Calculated properties

## Al2B2N2AsP [Pmm2]
DFT-HSE06 results
remark: doubtful: it includes the strain energy of another functional's geometry
ΔH_mix relative to AlBNAs (P-6m2) and AlBNP (P-6m2): -4.106 meV/atom